First-principles data

Li4Fe3AlO8 (P-4m2) by r2SCAN+U => shear modulus G 93 GPa, E 230 GPa
CdSiS3 (Pc, No. 7) by r²SCAN => shear modulus G 13 GPa, E 32 GPa